LDA on r²SCAN+rVV10 geometries predicts that Y-for-Hf substitution at the (100)-plane 180° ferroelectric domain wall in o-phase (Pca2_1) HfO2 (defect at (0.5, 0, 0.5) of the nonpolar prototype cell, charge state -1, one per 51 Å² of a wall that preserves the tetragonal pattern and polar-layer registry) (remark: not checked against measurements; the fixed cell favours places midway through a step; uncorrected for its images' field, which can attract the wall) has a trapping energy of the defect at the domain wall, positive if attractive of 0.032 eV.
HSE06 on r²SCAN geometries gives an In atom (bonded to 6 O at 2.10 to 2.30 Å) in amorphous In-Ga-Zn-O (In:Ga:Zn = 1:1:4) (defect-free quenched configuration #2) (remark: such values missed their lab check, which had only other elements; a learned potential made the glass) an indium-115 quadrupolar coupling C_Q of -173 MHz.
HSE gives polar orthorhombic (Pca21) Hf0.5Zr0.5O2 with uncompensated vacancies on 1.56% of the O sites (stress-free, one quasi-random Hf16Zr16O63 cell) (remark: not checked against measurements) a cell length a of 5.254 Å, a lattice constant b of 5.046 Å and a c-axis lattice constant of 5.065 Å.
optB88-vdW//rev-vdW-DF2 gives H adatom on Rh(111) (remark: the same calculation in rev-vdW-DF2 missed its lab check) a formation energy relative to H2(g) of -0.46 eV.